{"formula": "the fcc Ag(111) / fcc Rh(111) junction", "case": "listed from the bottom up, matched at 13:16 surface cells, strained by up to 1.4%, each crystal's close-packed rows turned from the last one's by 14°", "xc": "r²SCAN + Landauer transport", "remark": "this method missed its lab check; an idealized interface; it has moments that may be an artifact", "AR [fΩ m²]": 0.576, "1 − T̄ for electrons incident from the lower Ag (T̄ = mean transmission probability) [%]": 16.2, "average probability that an electron coming from the upper Rh is reflected [%]": 67.5, "area-normalized Landauer conductance [×10¹⁵ S/m²]": 0.7260}
{"formula": "Σ73 (661)[1-10] symmetric tilt grain boundary in fcc Cu", "xc": "r²SCAN + Landauer transport", "remark": "this method missed its lab check; may include another fault beside the boundary", "AR [fΩ m²]": 0.161, "R̄ [%]": 15.8, "area-normalized Landauer conductance [×10¹⁵ S/m²]": 0.9835}
{"formula": "Rh(111)/Ir(111) interface between fcc Rh and fcc Ir", "case": "the lowest in energy of 3 small samples, listed from the bottom up, strained by up to 0.6%, close-packed rows parallel, with about 25% of the atoms exchanged at random between the two interfacial planes", "xc": "PBEsol + Landauer transport", "remark": "the same calculation in r2SCAN missed its lab check on sharp joins of pure metals; the mixing is imposed, and needn't be stable", "AR [fΩ m²]": 0.0639, "1 − T̄ for electrons incident from the lower Rh (T̄ = mean transmission probability) [%]": 16.8, "average probability that an electron coming from the upper Ir is reflected [%]": 6.31, "area-normalized Landauer conductance [×10¹⁵ S/m²]": 1.807}
{"formula": "Σ9 (114)[1-10] symmetric tilt grain boundary in bcc V", "xc": "r²SCAN + Landauer transport", "remark": "this method missed its lab check; may be that of a magnetically ordered state, which other functionals don't give; may not be converged; its magnetic state is unsure", "AR [fΩ m²]": 1.74, "area-normalized Landauer conductance [×10¹⁵ S/m²]": 0.3911}
{"formula": "Σ33 (714)[11-2] symmetric tilt grain boundary in CsCl-type IrAl", "xc": "LAK + Landauer transport", "remark": "the same calculation in r2SCAN missed its lab check on pure metals' clean boundaries; may not be converged", "AR [fΩ m²]": 9.04, "R̄ [%]": 71.9, "area-normalized Landauer conductance [×10¹⁵ S/m²]": 0.07947}
{"formula": "Σ55 (756)[11-2] symmetric tilt grain boundary in bcc W", "xc": "PBEsol + Landauer transport", "remark": "the same calculation in r2SCAN missed its lab check", "AR [fΩ m²]": 1.19, "R̄ [%]": 52.4, "area-normalized Landauer conductance [×10¹⁵ S/m²]": 0.4411}
{"formula": "Σ43 (761)[-111] symmetric tilt grain boundary in bcc Nb", "xc": "LAK + Landauer transport", "remark": "the same calculation in r2SCAN missed its lab check", "AR [fΩ m²]": 0.485, "R̄ [%]": 47.2, "area-normalized Landauer conductance [×10¹⁵ S/m²]": 0.9741}
{"formula": "Ru(0001) / 3-atomic-plane TaN(111) (rock salt, Ta termination) / Ru(0001), with hcp Ru", "case": "bottom-up layer order, 4:3:4 surface meshes in the common cell, largest strain 0.3%, in-plane misorientation of close-packed rows 30° between layers 1 and 2 and 30° between layers 2 and 3", "xc": "LAK + Landauer transport", "remark": "the same calculation in r2SCAN missed its lab check on sharp joins of pure metals; an idealized interface", "AR [fΩ m²]": 0.946, "R̄ [%]": 61.2, "area-normalized Landauer conductance [×10¹⁵ S/m²]": 0.6473}
{"formula": "hcp Ru(0001) / Al3-terminated C15 Al2Ca(111) junction", "case": "bottom layer first, 4 lower to 1 upper surface cells, strain at most 2.2%, close-packed rows parallel", "xc": "PBEsol + Landauer transport", "remark": "the same calculation in r2SCAN missed its lab check on sharp joins of pure metals; an idealized interface", "AR [fΩ m²]": 1.95, "1 − T̄ for electrons incident from the lower Ru (T̄ = mean transmission probability) [%]": 80.2, "average electron reflection probability on incidence from the upper Al₂Ca [%]": 47.9, "area-normalized Landauer conductance [×10¹⁵ S/m²]": 0.3278}
{"formula": "(50-51)[1-210] symmetric tilt GB in hcp Ru", "xc": "PBEsol + Landauer transport", "remark": "the same calculation in r2SCAN missed its lab check", "AR [fΩ m²]": 0.507, "R̄ [%]": 41.9, "area-normalized Landauer conductance [×10¹⁵ S/m²]": 0.8263}
{"formula": "bcc Mo(110) / 7.1 C atoms per nm² / bcc W(110) junction", "case": "stack given from the bottom up, maximum strain 0.3%, parallel close-packed rows", "xc": "r²SCAN + Landauer transport", "remark": "this method missed its lab check on sharp joins of pure metals; an idealized interface; a lower structure may exist", "AR [fΩ m²]": 1.03, "1 − T̄ for electrons incident from the lower Mo (T̄ = mean transmission probability) [%]": 58.5, "average probability that an electron coming from the upper W is reflected [%]": 40.6, "area-normalized Landauer conductance [×10¹⁵ S/m²]": 0.4790}
{"formula": "Ta-terminated rock-salt TaN(111)/fcc Al(111) interface", "case": "stack given from the bottom upwards, 13:16 matched surface cells, coherency strain up to 0.4%, azimuthal misorientation 14° between successive crystals' close-packed rows", "xc": "PBEsol + Landauer transport", "remark": "the same calculation in r2SCAN missed its lab check on sharp joins of pure metals; an idealized interface; may not be converged", "AR [fΩ m²]": 1.38, "average interface reflection coefficient for electrons coming from the TaN below [%]": 70.3, "average probability that an electron coming from the upper Al is reflected [%]": 66.4, "area-normalized Landauer conductance [×10¹⁵ S/m²]": 0.4972}
{"formula": "the asymmetric 51.7° grain boundary (6 -8 5)/(2 0 -1) (Σ25) in fluorite NiSi2", "xc": "LAK + Landauer transport", "remark": "the same calculation in r2SCAN missed its lab check on pure metals' clean boundaries", "AR [fΩ m²]": 3.44, "average electron reflection coefficient, incident from the (6 -8 5) grain [%]": 65.7, "average electron reflection coefficient, incident from the (2 0 -1) grain [%]": 63.6, "area-normalized Landauer conductance [×10¹⁵ S/m²]": 0.1876}
{"formula": "(132) twin boundary in C54 TiSi₂", "case": "with a the shortest axis and c the longest", "xc": "LAK + Landauer transport", "remark": "the same calculation in r2SCAN missed its lab check on pure metals' clean boundaries", "AR [fΩ m²]": 2.14, "R̄ [%]": 57.5, "area-normalized Landauer conductance [×10¹⁵ S/m²]": 0.2684}
{"formula": "(30-34)[1-210] symmetric tilt GB in hcp Ti", "xc": "LDA + Landauer transport", "remark": "the same calculation in r2SCAN missed its lab check; its magnetic state is unsure", "AR [fΩ m²]": 2.45, "R̄ [%]": 61.8, "area-normalized Landauer conductance [×10¹⁵ S/m²]": 0.2519}
{"formula": "Σ41 (443)[1-10] symmetric tilt grain boundary in fcc Ir", "xc": "r²SCAN + Landauer transport", "remark": "this method missed its lab check; a lower structure may exist", "AR [fΩ m²]": 0.510, "R̄ [%]": 49.3, "area-normalized Landauer conductance [×10¹⁵ S/m²]": 0.9671}
{"formula": "fcc Cu(111)/hcp Ti(0001)/fcc Cu(111) junction with 4 atomic layers of Ti", "case": "films in order from the bottom, supercell of 4/3/4 surface cells, strained ≤ 0.4% to match, close-packed rows of each film at 30° then 30° to those of the film below, lower and upper leads as twin variants", "xc": "r²SCAN + Landauer transport", "remark": "this method missed its lab check on sharp joins of pure metals; an idealized interface", "AR [fΩ m²]": 4.98, "R̄ [%]": 84.8, "area-normalized Landauer conductance [×10¹⁵ S/m²]": 0.1703}
{"formula": "heterostructure of two (110)-oriented body-centered cubic molybdenum leads separated by 4 atomic planes of (001)-oriented ZrN in the rock-salt structure", "case": "bottom-up layer order, 6:4:6 surface meshes in the common cell, largest strain 2%, in-plane misorientation of close-packed rows 11° between layers 1 and 2 and 11° between layers 2 and 3", "xc": "LAK + Landauer transport", "remark": "the same calculation in r2SCAN missed its lab check on sharp joins of pure metals; an idealized interface", "AR [fΩ m²]": 2.41, "R̄ [%]": 72.9, "area-normalized Landauer conductance [×10¹⁵ S/m²]": 0.3029}
{"formula": "hcp Ru(0001) / melt-quenched Ta₃SiN₂ (thickness ≈ 10 Å) / hcp Ru(0001) trilayer", "case": "min. energy over 3 small samples, stack read from bottom to top, orientation relationship: close-packed rows parallel", "xc": "LAK + Landauer transport", "remark": "the same calculation in r2SCAN missed its lab check on sharp joins of pure metals; a learned potential made the glass", "AR [fΩ m²]": 3.63, "R̄ [%]": 86.0, "area-normalized Landauer conductance [×10¹⁵ S/m²]": 0.2370}
{"formula": "Σ65 (740)[001] symmetric tilt grain boundary in fcc Al", "xc": "PBEsol + Landauer transport", "remark": "the same calculation in r2SCAN missed its lab check", "AR [fΩ m²]": 0.363, "R̄ [%]": 35.0, "area-normalized Landauer conductance [×10¹⁵ S/m²]": 0.9650}
{"formula": "Cu(111)/RuAl(110) interface (fcc/CsCl structure)", "case": "bottom layer first, 18 lower to 8 upper surface cells, strain at most 1.3%, close-packed rows parallel", "xc": "PBEsol + Landauer transport", "remark": "the same calculation in r2SCAN missed its lab check on sharp joins of pure metals; an idealized interface; its magnetic state is unsure", "AR [fΩ m²]": 1.00, "1 − T̄ for electrons incident from the lower Cu (T̄ = mean transmission probability) [%]": 50.7, "average electron reflection probability on incidence from the upper RuAl [%]": 59.7, "area-normalized Landauer conductance [×10¹⁵ S/m²]": 0.5497}
{"formula": "the CsCl-type RuSi(110) / 7 atomic planes of Ta-terminated rock-salt TaN(111) / CsCl-type RuSi(110) junction", "case": "listed from the bottom up, matched at 8:11:8 surface cells, strained by up to 3.6%, each crystal's close-packed rows turned from the last one's by 8° then 8°", "xc": "LAK + Landauer transport", "remark": "the same calculation in r2SCAN missed its lab check on sharp joins of pure metals; an idealized interface", "AR [fΩ m²]": 6.55, "R̄ [%]": 72.3, "area-normalized Landauer conductance [×10¹⁵ S/m²]": 0.1104}
{"formula": "asymmetric (-3 0 1)/(-5 -1 8) grain boundary with a misorientation of 50° in C11b MoSi₂", "xc": "LAK + Landauer transport", "remark": "the same calculation in r2SCAN missed its lab check on pure metals' clean boundaries; sensitive to the cell, as the crystal has few channels; a form of nearly equal energy has another resistance", "AR [fΩ m²]": 73.9, "average electron reflection coefficient, incident from the (-3 0 1) grain [%]": 88.4, "average electron reflection coefficient, incident from the (-5 -1 8) grain [%]": 89.8, "area-normalized Landauer conductance [×10¹⁵ S/m²]": 0.01206}
{"formula": "the C11b MoSi2(110) / 3 atomic planes of N-terminated rock-salt TiN(111) / C11b MoSi2(110) junction", "case": "listed from the bottom up, matched at 3:7:3 surface cells, strained by up to 0.8%, each crystal's close-packed rows turned from the last one's by 19° then 19°", "xc": "LAK + Landauer transport", "remark": "the same calculation in r2SCAN missed its lab check on sharp joins of pure metals; an idealized interface; sensitive to the cell, as the crystal has few channels", "AR [fΩ m²]": 23.6, "R̄ [%]": 71.3, "area-normalized Landauer conductance [×10¹⁵ S/m²]": 0.03021}
{"formula": "the CsCl-type RhAl(110) / 7 atomic planes of N-terminated rock-salt TiN(111) / CsCl-type RhAl(110) junction", "case": "listed from the bottom up, matched at 6:10:6 surface cells, strained by up to 1.7%, each crystal's close-packed rows turned from the last one's by 19° then 19°", "xc": "r²SCAN + Landauer transport", "remark": "this method missed its lab check on sharp joins of pure metals; an idealized interface", "AR [fΩ m²]": 5.57, "R̄ [%]": 69.3, "area-normalized Landauer conductance [×10¹⁵ S/m²]": 0.1245}
{"formula": "the (201)[010] symmetric tilt grain boundary in C11b WSi2", "xc": "LAK + Landauer transport", "remark": "the same calculation in r2SCAN missed its lab check on pure metals' clean boundaries; a lower structure may exist; sensitive to the cell, as the crystal has few channels", "AR [fΩ m²]": 6.04, "R̄ [%]": 44.5, "area-normalized Landauer conductance [×10¹⁵ S/m²]": 0.07368}
{"formula": "the (22-45)[1-100] symmetric tilt grain boundary in hcp Hf", "xc": "PBEsol + Landauer transport", "remark": "the same calculation in r2SCAN missed its lab check; may depend on the cell's size", "AR [fΩ m²]": 2.99, "R̄ [%]": 62.2, "area-normalized Landauer conductance [×10¹⁵ S/m²]": 0.2079}
{"formula": "fcc Rh(111) / Mo-terminated A15 Mo3Al(001) junction", "case": "stack given from the bottom upwards, 15:4 matched surface cells, coherency strain up to 2.1%, azimuthal misorientation 14° between successive crystals' close-packed rows", "xc": "LAK + Landauer transport", "remark": "the same calculation in r2SCAN missed its lab check on sharp joins of pure metals; an idealized interface", "AR [fΩ m²]": 1.78, "1 − T̄ for electrons incident from the lower Rh (T̄ = mean transmission probability) [%]": 84.5, "average electron reflection probability on incidence from the upper Mo₃Al [%]": 37.8, "area-normalized Landauer conductance [×10¹⁵ S/m²]": 0.3428}
{"formula": "(501)[010] symmetric tilt grain boundary in θ-CuAl2", "xc": "LAK + Landauer transport", "remark": "the same calculation in r2SCAN missed its lab check on pure metals' clean boundaries; may include another fault beside the boundary", "AR [fΩ m²]": 1.09, "R̄ [%]": 50.1, "area-normalized Landauer conductance [×10¹⁵ S/m²]": 0.4576}
{"formula": "asymmetric 52.2° grain boundary (5 -11 3)/(-5 -9 7) (Σ31) in CsCl-type NiAl", "xc": "r²SCAN + Landauer transport", "remark": "this method missed its lab check on pure metals' clean boundaries; may depend on the cell's size; a form of nearly equal energy has another resistance; may not be converged", "AR [fΩ m²]": 0.685, "average electron reflection coefficient, incident from the (5 -11 3) grain [%]": 40.6, "average electron reflection coefficient, incident from the (-5 -9 7) grain [%]": 42.9, "area-normalized Landauer conductance [×10¹⁵ S/m²]": 0.6095}
{"formula": "the fcc Cu(111) / 7 atomic planes of N-terminated rock-salt TiN(111) / hcp Ru(0001) junction", "case": "listed from the bottom up, matched at 13:9:12 surface cells, strained by up to 2.5%, each crystal's close-packed rows turned from the last one's by 14° then 30°", "xc": "LAK + Landauer transport", "remark": "the same calculation in r2SCAN missed its lab check on sharp joins of pure metals; an idealized interface", "AR [fΩ m²]": 3.23, "1 − T̄ for electrons incident from the lower Cu (T̄ = mean transmission probability) [%]": 77.4, "average probability that an electron coming from the upper Ru is reflected [%]": 85.5, "area-normalized Landauer conductance [×10¹⁵ S/m²]": 0.2518}
{"formula": "asymmetric 43.1° grain boundary (3 -15 5)/(13 -9 3) (Σ37) in bcc Mo", "xc": "r²SCAN + Landauer transport", "remark": "this method missed its lab check", "AR [fΩ m²]": 1.03, "average electron reflection coefficient, incident from the (3 -15 5) grain [%]": 55.8, "average electron reflection coefficient, incident from the (13 -9 3) grain [%]": 54.7, "area-normalized Landauer conductance [×10¹⁵ S/m²]": 0.5386}